Relaxed structures from a DFT study of N on O's site at the threading edge (a-type) dislocation in ZnO (P63mc)

They can include metastable forms and reference structures, such as a clean host or a free molecule. Learned potentials proposed many of the starting structures, and made any amorphous part.

The defect in the dipole's cell (NO339Zn340), relaxed in r2SCAN:
680
Lattice="27.3351 0 0 1.646 28.0585 -0.0001 0 0 10.4225" pbc="T T T"
Zn 19.626 0.173 0.025
Zn 23.008 0.196 0.005
Zn 16.237 0.267 0.004
Zn 26.437 0.333 0.001
Zn 12.809 0.467 0.003
Zn 9.386 0.641 0
Zn 17.951 2.93 0.002
Zn 21.317 2.894 0.003
Zn 4.533 17.691 -0.001
Zn 7.665 17.747 0.001
Zn 10.797 17.697 0.001
Zn 24.142 20.079 0.012
Zn 18.598 20.181 0.007
Zn 15.566 20.349 0.003
Zn 27.11 20.322 0.004
Zn 2.877 20.463 0.004
Zn 6.056 20.539 0.003
Zn 9.26 20.543 0.004
Zn 12.443 20.475 0.004
Zn 17.738 22.929 0.006
Zn 14.327 23.145 0.009
Zn 28.238 23.085 0.005
Zn 4.29 23.229 0.001
Zn 7.64 23.286 0.001
Zn 10.979 23.257 0.003
Zn 19.568 25.513 0.008
Zn 22.957 25.469 0.015
Zn 26.396 25.63 0.015
Zn 16.128 25.735 0.018
Zn 2.518 25.832 0.004
Zn 12.712 25.922 0.006
Zn 5.94 25.97 0.001
Zn 9.327 25.999 0.002
Zn 21.201 22.661 0.149
O 21.314 20.217 1.658
O 6.198 9.243 1.934
O 9.14 9.229 1.938
O 22.874 11.305 1.95
O 1.626 11.669 1.95
O 4.576 11.973 1.943
O 10.759 11.969 1.946
O 7.673 12.107 1.949
O 21.327 14.155 1.93
O 18.308 14.303 1.941
O 24.356 14.254 1.939
O 27.36 14.49 1.947
O 19.871 17.138 1.924
O 22.788 17.088 1.933
O 25.77 17.305 1.933
O 16.882 17.351 1.945
O 19.626 0.136 2.022
O 23.019 0.186 1.999
O 16.231 0.257 1.999
O 26.44 0.313 1.992
O 12.812 0.446 1.997
O 2.557 0.497 1.99
O 5.99 0.648 1.994
O 9.387 0.631 1.996
O 17.955 2.907 1.993
O 21.315 2.871 1.992
O 24.698 2.929 1.985
O 14.565 3.038 1.988
O 0.786 3.063 1.983
O 11.133 3.246 1.991
O 4.241 3.268 1.988
O 7.689 3.448 2.004
O 19.66 5.632 1.977
O 22.984 5.63 1.976
O 16.333 5.71 1.977
O 26.334 5.708 1.973
O 2.395 5.869 1.973
O 12.964 5.866 1.977
O 5.859 6.17 1.987
O 9.517 6.151 1.989
O 21.325 8.439 1.962
O 18.151 8.498 1.963
O 24.505 8.483 1.961
O 15.023 8.645 1.962
O 27.649 8.628 1.958
O 3.36 8.852 1.95
O 11.981 8.851 1.954
O 19.781 11.32 1.951
O 25.944 11.44 1.952
O 16.722 11.474 1.955
O 13.707 11.684 1.954
O 15.302 14.521 1.953
O 3.017 14.749 1.951
O 12.311 14.756 1.956
O 6.1 14.904 1.957
O 9.236 14.905 1.958
O 1.44 17.544 1.958
O 13.877 17.564 1.963
O 4.523 17.697 1.962
O 7.663 17.75 1.965
O 10.8 17.703 1.965
O 24.098 20.139 1.963
O 18.533 20.179 1.966
O 27.079 20.325 1.966
O 15.546 20.36 1.967
O 2.865 20.459 1.969
O 6.051 20.533 1.97
O 9.255 20.54 1.971
O 12.434 20.478 1.97
N 21.289 21.767 1.976
O 17.74 22.934 2.008
O 24.815 22.873 1.991
O 14.329 23.136 1.992
O 28.247 23.074 1.987
O 4.293 23.214 1.981
O 10.978 23.246 1.984
O 7.641 23.272 1.981
O 19.568 25.519 2.021
O 22.967 25.478 2.026
O 26.402 25.625 2.006
O 16.137 25.718 2.009
O 2.52 25.811 1.991
O 12.715 25.906 1.995
O 5.941 25.952 1.988
O 9.328 25.984 1.99
Zn 22.732 18.915 2.522
Zn 19.905 18.963 2.526
Zn 19.626 2.043 2.616
Zn 16.224 2.15 2.612
Zn 23.024 2.077 2.612
Zn 26.443 2.198 2.605
Zn 12.8 2.337 2.607
Zn 2.559 2.384 2.603
Zn 6.002 2.543 2.604
Zn 9.368 2.528 2.606
Zn 17.978 4.789 2.604
Zn 21.321 4.753 2.604
Zn 24.678 4.807 2.601
Zn 0.732 4.938 2.598
Zn 14.613 4.916 2.601
Zn 4.18 5.143 2.601
Zn 11.188 5.122 2.603
Zn 7.686 5.355 2.606
Zn 19.721 7.5 2.601
Zn 22.928 7.497 2.6
Zn 16.541 7.57 2.601
Zn 26.123 7.567 2.598
Zn 1.92 7.691 2.595
Zn 13.425 7.692 2.598
Zn 4.938 7.88 2.594
Zn 10.405 7.87 2.597
Zn 21.323 10.295 2.595
Zn 24.454 10.338 2.595
Zn 18.2 10.354 2.596
Zn 15.137 10.501 2.595
Zn 27.536 10.482 2.592
Zn 3.219 10.701 2.586
Zn 12.122 10.701 2.589
Zn 6.16 11.069 2.603
Zn 9.178 11.057 2.604
Zn 22.875 13.148 2.584
Zn 19.767 13.164 2.585
Zn 16.724 13.326 2.587
Zn 25.945 13.29 2.584
Zn 1.619 13.522 2.585
Zn 13.716 13.538 2.59
Zn 4.61 13.813 2.597
Zn 10.724 13.809 2.6
Zn 7.668 13.942 2.607
Zn 21.309 15.977 2.571
Zn 18.285 16.146 2.569
Zn 24.375 16.095 2.566
Zn 27.362 16.341 2.586
Zn 15.299 16.372 2.592
Zn 3.035 16.597 2.597
Zn 12.288 16.604 2.601
Zn 6.109 16.751 2.605
Zn 9.217 16.752 2.606
Zn 25.67 19.14 2.596
Zn 16.968 19.192 2.604
Zn 1.352 19.397 2.599
Zn 13.949 19.419 2.602
Zn 4.48 19.553 2.602
Zn 7.655 19.607 2.604
Zn 10.827 19.559 2.604
Zn 19.351 21.897 2.626
Zn 23.212 21.852 2.629
Zn 26.592 22.137 2.592
Zn 15.974 22.183 2.593
Zn 2.638 22.313 2.596
Zn 12.624 22.334 2.599
Zn 5.981 22.397 2.599
Zn 9.302 22.404 2.601
Zn 24.745 24.735 2.637
Zn 17.781 24.801 2.636
Zn 28.181 24.944 2.61
Zn 14.373 25.008 2.613
Zn 4.266 25.088 2.604
Zn 7.642 25.145 2.605
Zn 11.001 25.119 2.608
Zn 23.002 27.42 2.629
Zn 19.525 27.458 2.629
Zn 26.413 27.511 2.618
Zn 16.116 27.607 2.618
Zn 2.523 27.694 2.607
Zn 5.954 27.836 2.605
Zn 12.701 27.793 2.609
Zn 9.33 27.867 2.609
Zn 7.664 8.372 2.776
Zn 21.259 25.012 2.757
O 4.924 7.878 4.55
O 6.182 11.018 4.55
O 22.88 13.141 4.544
O 19.76 13.155 4.546
O 25.963 13.273 4.548
O 21.309 15.961 4.522
O 18.259 16.117 4.531
O 24.406 16.063 4.522
O 22.754 18.846 4.463
O 19.909 18.907 4.476
O 19.626 2.047 4.604
O 16.236 2.146 4.602
O 23.013 2.075 4.6
O 26.436 2.218 4.593
O 2.556 2.403 4.593
O 12.806 2.35 4.598
O 5.998 2.545 4.599
O 9.374 2.528 4.601
O 17.981 4.798 4.586
O 21.321 4.763 4.585
O 24.671 4.817 4.582
O 14.62 4.923 4.585
O 0.727 4.955 4.581
O 11.188 5.135 4.591
O 4.183 5.16 4.589
O 7.688 5.315 4.608
O 19.722 7.503 4.569
O 22.926 7.503 4.568
O 16.545 7.57 4.567
O 26.118 7.569 4.564
O 1.914 7.692 4.557
O 13.431 7.689 4.562
O 10.418 7.866 4.554
O 7.662 8.052 4.609
O 18.195 10.348 4.56
O 21.322 10.294 4.559
O 24.457 10.334 4.558
O 15.128 10.489 4.561
O 27.544 10.472 4.557
O 3.227 10.7 4.553
O 12.115 10.697 4.557
O 9.156 11.004 4.553
O 16.705 13.309 4.553
O 1.634 13.514 4.554
O 13.704 13.529 4.56
O 4.627 13.791 4.556
O 10.707 13.786 4.56
O 7.669 13.917 4.56
O 27.37 16.335 4.554
O 15.295 16.367 4.563
O 3.044 16.584 4.563
O 12.281 16.591 4.568
O 6.113 16.739 4.567
O 9.213 16.739 4.569
O 25.642 19.147 4.558
O 17.01 19.201 4.573
O 1.341 19.389 4.572
O 13.963 19.41 4.577
O 4.476 19.546 4.575
O 7.655 19.602 4.577
O 10.83 19.552 4.577
O 26.578 22.147 4.599
O 15.977 22.191 4.597
O 2.633 22.317 4.589
O 12.625 22.335 4.591
O 5.979 22.402 4.586
O 9.302 22.407 4.587
O 21.263 24.6 4.64
O 17.805 24.826 4.628
O 24.722 24.754 4.63
O 14.381 25.02 4.605
O 28.173 24.961 4.603
O 4.261 25.102 4.594
O 11.003 25.129 4.595
O 7.641 25.157 4.592
O 19.564 27.403 4.622
O 22.963 27.367 4.621
O 26.398 27.53 4.609
O 16.131 27.622 4.61
O 2.517 27.715 4.598
O 5.95 27.85 4.596
O 12.707 27.804 4.601
O 9.33 27.878 4.598
O 23.149 21.875 4.663
O 19.389 21.951 4.65
Zn 22.832 17.004 5.137
Zn 19.626 0.175 5.236
Zn 23.009 0.201 5.23
Zn 16.239 0.269 5.23
Zn 26.443 0.341 5.217
Zn 2.56 0.523 5.21
Zn 12.808 0.469 5.217
Zn 9.386 0.642 5.212
Zn 5.99 0.66 5.21
Zn 17.952 2.931 5.215
Zn 21.315 2.896 5.216
Zn 24.697 2.947 5.208
Zn 0.789 3.086 5.202
Zn 14.564 3.053 5.208
Zn 4.247 3.292 5.199
Zn 11.128 3.266 5.202
Zn 7.688 3.432 5.203
Zn 19.658 5.641 5.201
Zn 22.986 5.639 5.199
Zn 16.325 5.716 5.194
Zn 26.34 5.713 5.19
Zn 2.415 5.876 5.173
Zn 12.947 5.868 5.178
Zn 5.908 6.211 5.151
Zn 9.473 6.182 5.156
Zn 21.325 8.435 5.199
Zn 18.15 8.491 5.199
Zn 24.506 8.476 5.197
Zn 15.024 8.631 5.198
Zn 27.648 8.614 5.194
Zn 3.35 8.846 5.192
Zn 11.991 8.841 5.195
Zn 6.211 9.199 5.204
Zn 9.124 9.181 5.207
Zn 19.776 11.306 5.197
Zn 22.878 11.291 5.197
Zn 25.955 11.421 5.194
Zn 16.711 11.455 5.197
Zn 1.633 11.657 5.192
Zn 13.701 11.671 5.197
Zn 10.745 11.944 5.198
Zn 4.591 11.951 5.195
Zn 7.673 12.088 5.207
Zn 21.325 14.125 5.191
Zn 24.379 14.221 5.186
Zn 18.285 14.271 5.189
Zn 15.287 14.508 5.195
Zn 27.377 14.477 5.189
Zn 3.034 14.733 5.198
Zn 12.294 14.74 5.202
Zn 6.106 14.894 5.206
Zn 9.231 14.894 5.209
Zn 19.83 17.061 5.158
Zn 16.872 17.345 5.202
Zn 25.785 17.295 5.196
Zn 1.453 17.533 5.203
Zn 13.865 17.553 5.208
Zn 4.529 17.691 5.21
Zn 7.662 17.747 5.213
Zn 10.794 17.697 5.213
Zn 24.078 20.135 5.18
Zn 18.577 20.19 5.19
Zn 27.076 20.322 5.211
Zn 15.555 20.357 5.218
Zn 2.863 20.46 5.213
Zn 6.05 20.538 5.214
Zn 9.256 20.543 5.215
Zn 12.437 20.477 5.217
Zn 21.264 22.672 5.208
Zn 14.325 23.146 5.22
Zn 28.247 23.089 5.223
Zn 4.292 23.229 5.214
Zn 7.64 23.286 5.213
Zn 10.978 23.258 5.215
Zn 16.124 25.742 5.233
Zn 26.416 25.652 5.235
Zn 2.524 25.836 5.217
Zn 12.711 25.923 5.218
Zn 5.942 25.97 5.212
Zn 9.328 26 5.214
Zn 24.822 22.887 5.275
Zn 17.717 22.954 5.25
Zn 19.55 25.526 5.288
Zn 22.988 25.491 5.286
Zn 21.35 19.702 5.437
O 6.199 9.242 7.145
O 9.141 9.228 7.149
O 21.326 14.128 7.144
O 24.373 14.218 7.144
O 22.83 16.979 7.087
O 19.853 17.073 7.113
O 24.112 20.121 7.126
O 18.592 20.188 7.145
O 16.251 0.242 7.22
O 19.626 0.154 7.224
O 22.998 0.172 7.22
O 26.433 0.308 7.207
O 12.817 0.444 7.209
O 2.555 0.495 7.202
O 5.99 0.647 7.205
O 9.388 0.63 7.208
O 17.955 2.911 7.204
O 21.314 2.875 7.203
O 24.693 2.923 7.198
O 14.569 3.032 7.201
O 0.783 3.059 7.195
O 11.135 3.244 7.203
O 4.241 3.267 7.2
O 7.69 3.447 7.215
O 19.66 5.632 7.188
O 22.984 5.628 7.187
O 16.332 5.71 7.188
O 26.333 5.703 7.184
O 2.395 5.866 7.184
O 12.965 5.863 7.188
O 9.517 6.15 7.2
O 5.859 6.169 7.198
O 21.325 8.435 7.173
O 18.15 8.495 7.174
O 24.507 8.477 7.171
O 15.021 8.643 7.173
O 27.651 8.621 7.169
O 11.981 8.85 7.166
O 3.361 8.85 7.162
O 19.779 11.31 7.161
O 22.876 11.293 7.16
O 25.95 11.426 7.16
O 16.718 11.468 7.166
O 1.629 11.667 7.161
O 13.706 11.685 7.166
O 4.578 11.973 7.154
O 10.759 11.969 7.157
O 7.674 12.107 7.161
O 18.298 14.284 7.152
O 15.302 14.525 7.165
O 27.366 14.487 7.157
O 3.021 14.749 7.162
O 12.31 14.757 7.167
O 6.102 14.904 7.167
O 9.237 14.905 7.169
O 25.777 17.3 7.16
O 16.892 17.362 7.168
O 1.447 17.544 7.167
O 13.879 17.566 7.173
O 4.526 17.698 7.173
O 10.801 17.704 7.176
O 7.665 17.75 7.176
O 27.095 20.33 7.171
O 15.56 20.362 7.181
O 2.871 20.46 7.177
O 6.055 20.534 7.181
O 9.259 20.539 7.183
O 12.441 20.477 7.183
O 21.251 22.709 7.206
O 17.734 22.936 7.231
O 14.329 23.134 7.203
O 28.236 23.07 7.205
O 4.29 23.213 7.195
O 10.978 23.245 7.195
O 7.64 23.272 7.193
O 26.392 25.615 7.224
O 16.139 25.716 7.221
O 2.516 25.808 7.204
O 12.716 25.905 7.207
O 5.94 25.951 7.2
O 9.329 25.984 7.202
O 21.406 19.963 7.281
O 24.778 22.849 7.255
O 19.589 25.502 7.27
O 22.947 25.468 7.268
Zn 23.037 21.754 7.729
Zn 19.625 2.044 7.828
Zn 16.232 2.137 7.822
Zn 23.016 2.064 7.821
Zn 26.439 2.194 7.817
Zn 12.803 2.335 7.818
Zn 2.558 2.382 7.814
Zn 6.002 2.542 7.816
Zn 9.369 2.527 7.817
Zn 17.977 4.79 7.816
Zn 21.321 4.753 7.816
Zn 24.676 4.801 7.812
Zn 0.731 4.935 7.809
Zn 14.614 4.911 7.812
Zn 4.18 5.141 7.812
Zn 11.189 5.121 7.814
Zn 7.686 5.354 7.817
Zn 19.72 7.498 7.813
Zn 22.929 7.495 7.811
Zn 16.539 7.568 7.813
Zn 26.124 7.562 7.809
Zn 1.922 7.688 7.806
Zn 13.424 7.69 7.81
Zn 4.939 7.879 7.805
Zn 10.405 7.869 7.808
Zn 18.197 10.35 7.808
Zn 21.322 10.29 7.806
Zn 24.457 10.332 7.805
Zn 15.133 10.497 7.807
Zn 27.543 10.474 7.804
Zn 3.221 10.699 7.797
Zn 12.122 10.701 7.8
Zn 6.162 11.069 7.814
Zn 9.178 11.057 7.816
Zn 22.881 13.135 7.795
Zn 19.762 13.153 7.797
Zn 16.714 13.318 7.8
Zn 25.962 13.272 7.796
Zn 1.625 13.52 7.796
Zn 13.716 13.54 7.8
Zn 4.612 13.812 7.809
Zn 10.724 13.809 7.811
Zn 7.669 13.941 7.818
Zn 21.318 15.958 7.776
Zn 24.407 16.049 7.787
Zn 18.273 16.122 7.793
Zn 27.376 16.338 7.797
Zn 15.303 16.38 7.803
Zn 3.041 16.597 7.809
Zn 12.291 16.606 7.812
Zn 6.112 16.751 7.816
Zn 9.218 16.752 7.817
Zn 22.876 18.762 7.777
Zn 19.865 18.873 7.804
Zn 17.008 19.221 7.803
Zn 25.681 19.154 7.794
Zn 1.359 19.398 7.809
Zn 13.961 19.42 7.814
Zn 4.483 19.554 7.812
Zn 7.658 19.608 7.815
Zn 10.831 19.56 7.815
Zn 19.434 21.914 7.761
Zn 26.565 22.131 7.8
Zn 15.98 22.189 7.81
Zn 2.631 22.312 7.805
Zn 12.625 22.334 7.811
Zn 5.979 22.398 7.81
Zn 9.302 22.404 7.812
Zn 24.717 24.721 7.843
Zn 17.797 24.804 7.844
Zn 28.174 24.941 7.822
Zn 14.377 25.007 7.824
Zn 4.263 25.087 7.815
Zn 7.641 25.145 7.817
Zn 11.001 25.118 7.819
Zn 19.564 27.411 7.843
Zn 22.961 27.373 7.845
Zn 26.398 27.505 7.827
Zn 16.126 27.605 7.827
Zn 2.519 27.692 7.818
Zn 5.953 27.835 7.816
Zn 12.704 27.792 7.82
Zn 9.33 27.866 7.82
Zn 21.262 24.561 7.869
Zn 7.665 8.372 7.987
O 21.316 15.95 9.732
O 24.41 16.041 9.747
O 22.873 18.757 9.721
O 19.938 18.916 9.749
O 19.626 2.045 9.82
O 16.235 2.147 9.812
O 23.013 2.073 9.81
O 26.434 2.212 9.804
O 12.805 2.349 9.809
O 2.555 2.401 9.804
O 5.997 2.544 9.81
O 9.373 2.527 9.812
O 17.981 4.798 9.798
O 21.321 4.762 9.797
O 24.672 4.816 9.793
O 14.619 4.923 9.796
O 0.727 4.952 9.792
O 11.188 5.135 9.803
O 4.183 5.158 9.8
O 7.688 5.314 9.819
O 19.721 7.502 9.781
O 22.926 7.501 9.779
O 16.544 7.569 9.779
O 26.119 7.567 9.775
O 1.915 7.69 9.769
O 13.432 7.689 9.774
O 4.925 7.877 9.761
O 10.419 7.866 9.765
O 7.663 8.052 9.82
O 18.194 10.347 9.772
O 21.321 10.291 9.77
O 24.459 10.33 9.77
O 15.13 10.491 9.773
O 27.548 10.467 9.769
O 3.229 10.698 9.764
O 12.116 10.698 9.768
O 6.184 11.018 9.761
O 9.157 11.004 9.764
O 22.883 13.131 9.757
O 19.757 13.15 9.759
O 16.71 13.314 9.767
O 25.972 13.263 9.761
O 1.639 13.51 9.765
O 13.706 13.53 9.771
O 4.63 13.79 9.768
O 10.709 13.786 9.771
O 7.671 13.916 9.772
O 18.288 16.13 9.756
O 27.383 16.326 9.764
O 15.303 16.368 9.772
O 3.05 16.582 9.775
O 12.285 16.591 9.78
O 6.116 16.738 9.779
O 9.216 16.739 9.78
O 25.697 19.139 9.763
O 17.028 19.206 9.774
O 1.363 19.385 9.783
O 13.969 19.407 9.788
O 4.484 19.546 9.785
O 7.659 19.602 9.788
O 10.834 19.551 9.788
O 23.016 21.688 9.776
O 19.399 21.913 9.787
O 26.565 22.131 9.813
O 15.977 22.188 9.815
O 2.63 22.317 9.8
O 12.626 22.335 9.802
O 5.979 22.402 9.797
O 9.303 22.407 9.798
O 24.699 24.71 9.847
O 17.805 24.812 9.843
O 14.381 25.019 9.816
O 28.165 24.956 9.815
O 4.259 25.102 9.805
O 11.003 25.129 9.807
O 7.64 25.157 9.804
O 19.566 27.405 9.843
O 22.959 27.36 9.845
O 26.392 27.513 9.82
O 16.129 27.617 9.82
O 2.514 27.712 9.809
O 5.949 27.849 9.807
O 12.707 27.803 9.812
O 9.33 27.877 9.809
O 21.255 24.515 9.92
Zn 21.479 20.019 10.104
Zn 2.557 0.521 10.42
Zn 5.989 0.659 10.421
Zn 24.696 2.945 10.417
Zn 0.787 3.083 10.412
Zn 14.563 3.053 10.417
Zn 4.246 3.291 10.41
Zn 11.128 3.266 10.413
Zn 7.688 3.431 10.414
Zn 19.658 5.64 10.412
Zn 22.987 5.638 10.411
Zn 16.324 5.715 10.406
Zn 26.34 5.711 10.401
Zn 2.415 5.874 10.385
Zn 12.946 5.869 10.389
Zn 5.907 6.21 10.363
Zn 9.472 6.183 10.367
Zn 21.325 8.433 10.411
Zn 18.15 8.49 10.411
Zn 24.507 8.472 10.409
Zn 15.025 8.632 10.409
Zn 27.649 8.61 10.406
Zn 3.351 8.844 10.404
Zn 11.991 8.842 10.406
Zn 6.211 9.198 10.416
Zn 9.124 9.181 10.419
Zn 19.775 11.302 10.41
Zn 22.879 11.283 10.409
Zn 25.958 11.413 10.408
Zn 16.712 11.458 10.408
Zn 1.635 11.654 10.404
Zn 13.701 11.672 10.408
Zn 10.745 11.944 10.409
Zn 4.592 11.95 10.406
Zn 7.674 12.088 10.419
Zn 21.325 14.114 10.396
Zn 24.385 14.201 10.403
Zn 18.291 14.279 10.4
Zn 15.288 14.51 10.406
Zn 27.382 14.471 10.402
Zn 3.037 14.732 10.409
Zn 12.296 14.739 10.414
Zn 6.108 14.894 10.418
Zn 9.232 14.894 10.42
Zn 22.831 16.96 10.407
Zn 19.867 17.08 10.389
Zn 25.791 17.284 10.389
Zn 16.884 17.35 10.399
Zn 1.458 17.53 10.416
Zn 13.872 17.551 10.42
Zn 24.776 22.829 10.419
